Calculations on the (100) surface plane of BaCuSeF (space group #129) (4.2 Å thick) with LDA yield an electron affinity of 2.67 eV.
Calculations on the (100) surface plane of SrAuP (space group #71) (6.4 Å thick) with HSE06 (remark: doubtful: it includes the strain energy of another functional's geometry) yield a γ_surf of 0.94 J/m2.